According to r²SCAN, low-pressure magnesium boron nitride (face: (0 0 1)) has an E_surf of the energetically most favourable (001) termination of 1.61 J m⁻² and a WF of the (001) termination with the lowest surface energy of 3.65 eV.

At the r²SCAN+rVV10 level, chalcopyrite AgAlSe2 (space group I-42d) shows an E_surf of the energetically most favourable (001) termination of 0.67 J m⁻².